* C11b Cr2Al (I4/mmm, #139), (110) plane strained biaxially by +1.6%: GGA-PBEsol volume 12 A^3/atom
* Pb2Sn2SeTe3 (R-3m, #166): GGA-PBEsol B0 48 GPa
* Cs2NaLiZn2O4 (Cm): r²SCAN CBM effective mass 0.34 m_e
* BAl4As5 (I-4, #82): HSE calculated bandgap 1.9 eV